1. CaSnCl6 in R-3: HSE06 hybrid DFT E_form -1.53 eV atom⁻¹